A film with its surfaces parallel to the (0001) planes of Pt$_{3}$Ag$_{2}$ (roughly 12 Å in thickness, outermost Pt sites occupied by Cu) was studied in HSE12s (remark: doubtful), where its work function Φ equals 4.3 eV. Within r2SCAN, Y substituting for Mo in β-MoGe2 [I4/mmm] (1 in 9) is found to have a DOS near E$_{F}$ (about ±0.4 eV) of 0.276 states/eV per atom. Nb incorporated on the Zr sublattice in tetragonal Ba$_{2}$ZrTiO$_{6}$ [P4mm, tetragonal] (1 in every 4 substituted) was studied in DD-PBE0 (remark: doubtful: the run may have ended in a false, metastable or unconverged electronic or spin state), where its net spin magnetisation per cell equals 0.250 μ_B and its highest spin magnetic moment among all atomic sites equals 0.057 μ_B. orthorhombic ZrCuSi [Pnma, orthorhombic] was studied in r2SCAN, where its DOS near E$_{F}$ (about ±0.4 eV) equals 0.409 states/eV per atom. Within r2SCAN, Cd incorporated on the Ru sublattice in L21 NbRu$_{2}$Al (1 in every 16 substituted) is found to have a cell length a of 6.185 Å, an average distance from the impurity site to the 8 nearest atoms of 2.735 Å and a relative change in volume per atom of 1.435 %. Within r2SCAN, the (11-20) surface of KCrOsO6 [P312] (5.1 Å film) (remark: not the ground state) is found to have a highest spin magnetic moment among all atomic sites of 0.892 μ_B. Within N12, a neutral Pd monovacancy (8-fold site) in tetragonal Sc$_{2}$ZrPd$_{3}$ [P4/mmm, tetragonal] (24-atom simulation cell, with respect to the elemental phases) (remark: doubtful: it includes the strain energy of another functional's geometry) is found to have an energy of formation of 2.5 eV. Sn2GeSiO8 [Imm2] was studied in MACE-MPA-0+D3(BJ) (machine-learned potential), where its lowest zone-centre optic mode frequency (negative when imaginary) equals 126.1 cm⁻¹. Within PBEsol, S incorporated on the P sublattice in filled skutterudite YRu$_{4}$P$_{12}$ (1 in every 24 substituted) is found to have a DOS near E$_{F}$ (about ±0.4 eV) of 0.148 states/eV per atom. Within optB88-vdW, neutral antisite Ag on the Ga sublattice in orthorhombic AgCu$_{2}$GaS$_{4}$ [Pmn2$_{1}$, orthorhombic] (32 atoms per supercell) is found to have a DOS near E$_{F}$ (about ±0.4 eV) of 0.671 states/eV per atom. Within PBEsol, rhombohedral BaMgAgGa [R3m, rhombohedral] is found to have a lowest zone-centre optic mode frequency (negative when imaginary) of 61.56 cm⁻¹. Within PBEsol, tetragonal VPtGa [I4mm, tetragonal] (remark: without LO-TO splitting) is found to have a highest optical phonon frequency at Γ of 293 cm⁻¹.